Computed values

Si0.5Ge0.5(100)-(2×1), with one H on each dimer atom, O atom (in C4H12HfO4; bonded to C and Hf, and to Si of the surface) of reacted Hf(OMe)4 (inserted into a surface Ge-Si bond), coverage 0.82 per nm²
functional: r2SCAN on r2SCAN+rVV10 geometries
remark: one random arrangement of the alloy; other products may be lower
Bader charge of O (ground state): -1.40 e
Bader charge of O (with the core hole, counting its charge): -0.83 e
adsorbate's gain of Bader electrons with the core hole (which overstates the charge transfer): 0.20

monoclinic HZO (HfZrO₄) [Pc, no. 7], pair made of an oxygen vacancy and a fluorine dopant on an oxygen site, polar orthorhombic phase, Hf and Zr in alternate (001) planes, charge +1, on the O site with 2 Hf at 2.12 to 2.24 Å and 2 Zr at 2.15 to 2.26 Å and the O site with 2 Hf at 2.04 to 2.13 Å and 1 Zr at 2.17 Å, atom: O with 2 Hf at 2.11 to 2.15 Å and 2 Zr at 2.18 to 2.23 Å, 2.7 Å from the defect
functional: r²SCAN
Bader charge of O (ground state): -1.34 e
change in the Bader charge of O (from the perfect crystal): 0.00 e

clean C54-TiSi₂(001), O atom (bonded to N, and to Ti of the surface) of intact adsorbed NO, θ = 0.64 nm⁻²
functional: r2SCAN on r2SCAN+rVV10 geometries
remark: the thin slab distorts; the surface is metastable, as it has a lower form; at best metastable, as a reacted form is lower
Bader charge of O (ground state): -0.67 e
Bader charge of O (with the core hole, counting its charge): -0.46 e
adsorbate's gain of Bader electrons with the core hole (which overstates the charge transfer): 0.70

InGaZnO4 [P2/m], N on O's site next to W on In's site, Ga and Zn ordered in rows, charge +2, on the In site with 6 O at 2.17 to 2.23 Å and the O site with 1 Ga at 1.94 Å and 3 In at 2.21 to 2.23 Å, atom: O with 1 W at 1.96 Å, 1 Zn at 2.09 Å and 2 In at 2.27 to 2.31 Å, 2.0 Å from the defect
functional: r²SCAN
Bader charge of O (ground state): -1.23 e
change in the Bader charge of O (from the perfect crystal): 0.05 e

hydroxylated α-cristobalite SiO₂(101) (single silanols, 4.9 OH/nm²), O atom (in C3H7O2Si; bonded to C; accepting 2 H bonds from O) of the adsorbed product of the step O-SiMe2(NMe2)* + HCOOH → O-SiMe2(O2CH)* + HNMe2 (earlier: SiMe2(NMe2)2 binds at O-H and loses NMe2 as HNMe2), θ = 0.61 nm⁻²
functional: r2SCAN on r2SCAN+rVV10 geometries
remark: the product may have lower forms
Bader charge of O (ground state): -1.22 e
Bader charge of O (with the core hole, counting its charge): -0.69 e
adsorbate's gain of Bader electrons with the core hole (which overstates the charge transfer): 0.09

rutile germania, pair made of an oxygen vacancy and a gallium dopant on a germanium site, charge +1, atom: O with 2 Ge at 1.79 to 1.99 Å and 1 Ga at 1.88 Å, 1.9 Å from the defect
functional: r²SCAN
Bader charge of O (ground state): -1.27 e
change in the Bader charge of O (from the perfect crystal): 0.02 e

hydroxylated (1̄11) face of monoclinic-phase HfO₂ bearing 2.3 terminal and 2.3 bridging OH groups per square nanometer, surface O atom (bonded to Hf, and to Hf of the adsorbate; accepting an H bond from O; 0.2 Å above the adsorbate-free surface's top heavy atom) beside the adsorbed product of the step (O)2Hf(NMe2)2* + H2O → (O)2Hf(NMe2)(OH)* + HNMe2 (earlier: Hf(NMe2)4 binds at O-H and loses NMe2 as HNMe2, then the grafted group loses NMe2 as HNMe2 to another O-H), θ = 0.76 nm⁻²
functional: r2SCAN on r2SCAN+rVV10 geometries
remark: the product may have lower forms
Bader charge of O (ground state): -1.26 e
Bader charge of O (with the core hole, counting its charge): -0.75 e

clean Si(100)-p(2×2) with buckled dimers, O atom (bonded to C, and to Si of the surface; O-C 1.20 Å, O-surface Si 1.95 Å) of intact adsorbed Mo(CO)6, θ = 0.85 nm⁻²
functional: r2SCAN on r2SCAN+rVV10 geometries
remark: at best metastable, as a reacted form is lower
Bader charge of O (ground state): -1.34 e